* the reaction NH* → H* + N* on Ru(0001) precovered with 9.8 NH per nm², 1.02 nm² cell: harmonic transition-state theory on r²SCAN+rVV10//rev-vdW-DF2 (remark: the same calculation in rev-vdW-DF2 missed its lab check on clean surfaces' barriers; the layer rearranges into a higher form than its reference, and a lower one may exist) log10 of the forward rate constant in s⁻¹ (200 °C) 1.9, log10 of the forward rate constant in s⁻¹ (300 °C) 3.9, log10 of the forward rate constant in s⁻¹ (400 °C) 5.4, log10 of the backward rate constant in s⁻¹ (300 °C, per site at unit coverages) 6.1
* CH4 dissociation to CH3 + H on Mo(110) with 7.1 preadsorbed CH3 per nm², supercell area of 1.12 nm²: harmonic transition-state theory on optB88-vdW//rev-vdW-DF2 (remark: the same calculation in rev-vdW-DF2 missed its lab check on clean surfaces' barriers; the layer rearranges into a higher form than its reference, and a lower one may exist) log10 of the forward rate constant in s⁻¹ (200 °C) -1.1, log10 of the forward rate constant in s⁻¹ (300 °C) 0.8, log10 of the forward rate constant in s⁻¹ (400 °C) 2.2, log10 of the backward rate constant in s⁻¹ (300 °C, per site at unit coverages) 4.2, log10 of the reaction probability per collision from the gas (300 °C, if the layer doesn't block it) -11.3